Calculated properties

Q: What does transition-state theory on optB88-vdW//r²SCAN+rVV10 give for the reaction Ru(EtCp)2 → C14H17Ru* + H* (by C-H scission; Ru(EtCp)2 = bis(ethylcyclopentadienyl)ruthenium) at a full inhibitor layer of acetic acid (bound by AcOH → C2H3O2* + ½ H2; 7.6 per nm²), less one molecule per cell, on clean ruthenium (0001) surface (1.57 nm² slab cell, gas phase at 10 Pa) (remark: not checked against measurements; assumes that the H is carried off; with estimated vibrations)?
A: The log10 of net reaction events per site per second at 150 °C, disregarding competing reactions is -5.0, the log10 of net reaction events per site per second at 250 °C, disregarding competing reactions is -4.4 and the log10 of net reaction events per site per second at 350 °C, disregarding competing reactions is -3.9.

Task: estimate the r²SCAN+rVV10 result for distorted cubic TaN(100), bare, with adsorbed AsH3 (non-dissociative adsorption, θ = 0.65 nm⁻²) (remark: the thin slab distorts; the surface is metastable, as it has a lower form; at best metastable, as a reacted form is lower in r2SCAN+rVV10).
Answer: adsorption-induced deformation energy of the surface 0.14 eV, adsorbate deformation energy 0.06 eV, ΔE_int of the deformed adsorbate and slab -0.98 eV, dispersion component of the adsorption energy from the nonlocal correlation functional -0.26 eV, zero-point energy change upon adsorption (ΔZPE) 0.05 eV and harmonic wavenumber of the highest-frequency adsorbate mode 2214 cm^-1

Q: What does r²SCAN on r²SCAN+rVV10 geometries give for the adsorbed product of the step O-H* + Ti(NMe2)4 → O-Ti(NMe2)3* + HNMe2 on hydroxyl-covered anatase TiO2(001) with a terminal OH density of 4.7 × 10¹⁴ cm⁻² (adsorption density 0.78 nm⁻²) (remark: the real surface's full reconstruction is left out; the product may have lower forms)?
A: The ΔVL on adsorption with respect to the adsorbate-free substrate is -0.66 eV.

Q: What does PBEsol on HSE06 geometries give for a Si dangling bond (backed by three Si) (charge -1; 1.0 Å into the Si from the interface; nearest its centre are Si at 0.0 Å, Si at 2.4 Å and Si at 2.4 Å) in a stack of model of the nitrided Si(001)–SiO2 interface (remark: atoms' shifts narrowly missed their lab check; one small model of the interface)?
A: The Si 2p ΔBE due to the defect (initial state, single atom, r = 0.0 Å from the defect centre) is -1.04 eV, the defect-induced initial-state Si 2p binding-energy shift averaged over 3 atoms 2.4 Å from the defect center is -0.51 eV, the N 1s ΔBE due to the defect (initial state, single atom, r = 3.5 Å from the defect centre) is -0.47 eV, the O 1s ΔBE due to the defect (initial state, single atom, r = 3.5 Å from the defect centre) is -0.38 eV, the O 1s ΔBE due to the defect (initial state, single atom, r = 3.7 Å from the defect centre) is -0.35 eV and the defect-induced initial-state Si 2p binding-energy shift averaged over 3 atoms 3.8 Å from the defect center is -0.41 eV.

Q: What does LAK on r²SCAN geometries give for a Zn atom (bonded to 4 O; 3.54 Å from the defect) at interstitial H (charge +1; as a hydroxyl; nearest metals In at 2.4 Å, In at 2.6 Å, In at 2.8 Å, In at 2.9 Å and In at 3.4 Å) in amorphous In-Ga-Zn oxide (In:Ga:Zn = 3:1:2) (remark: such values missed their lab check; a learned potential made the glass)?
A: The ⁶⁷Zn quadrupole coupling C_Q (eQV_zz/h) is 37.8 MHz.

Q: What does ωB97M-V//r²SCAN+rVV10 give for the reaction O-H* + Hf(NEtMe)4 → O-Hf(NEtMe)3* + HNEtMe (first ligand exchange) on hydroxylated m-ZrO2(-111) (4.5 bridging OH nm⁻²) (cell cross-section 1.33 nm² parallel to the surface) (remark: r2SCAN+rVV10 missed its lab check on barriers; crowded by its periodic images)?
A: The activation energy with respect to the adsorbed reactant is 0.35 eV, the transition state energy with respect to the isolated reactants is -2.05 eV and the E_a,rev (from adsorbed products) is 1.10 eV.

Q: What does PBE0-D3(BJ)//ωB97X-D3(BJ) give for the gas-phase dissociative ionization e⁻ + SiMe2Ph → SiMePh⁺ + CH3 + 2 e⁻ (remark: not checked against measurements)?
A: The thermodynamic threshold energy at 0 K is 10.01 eV.

Task: estimate the ωB97M-V//ωB97X-D3(BJ) result for gaseous Al(vinyl)3 (name: trivinylaluminium).
Answer: Al(3p) character of the attached electron's orbital at the anion's equilibrium geometry 55 %, C(2p) character of the attached electron's orbital at the anion's equilibrium geometry 23 %, Al(3s) character of the attached electron's orbital at the anion's equilibrium geometry 12 %, contribution from outside the free atoms' occupied shells to the extra electron's orbital in the optimised anion 8 % and root-mean-square orbital radius r_rms of the excess electron (relaxed anion) 2.5 angstrom